Computed values

amorphous La2O3, reaction La-O + H2O → La-OH + H-O of one molecule with one La-O bond, at one 2.45 Å bond picked for a low transition state, with the attacked La bonded to 6 O, and the leaving O to 4 La at angles of 91°, 102° and 152° to the bond, at the transition state by r2SCAN+rVV10 (remark: a learned potential made the glass; other bonds change too; the attacked bond doesn't fully break) → partial-Hessian imaginary frequency (remaining host atoms fixed) 287 cm^-1, internuclear distance r between the attacked lanthanum and the leaving oxygen 2.58 Å, La–O_mol distance at the attacked La 2.77 Å, separation between the incoming molecule's O and the transferred H 1.14 Å, O···H distance (leaving atom to transferred atom) 1.31 Å